Crystal & Symmetry & Method & Remark & Formation enthalpy [eV/atom] & experiment \\
\hline
InAu9Sb2 & P-3m1, no. 164 & r2SCAN meta-GGA & - & 0.0 & - \\
SnAg3 & P63/mmc, no. 194 & SCAN+rVV10 & doubtful: it includes the strain energy of another functional's geometry & 0.0 & SnAg3 (Pmmn): formation enthalpy -16.8 kJ/mol (298 K) \\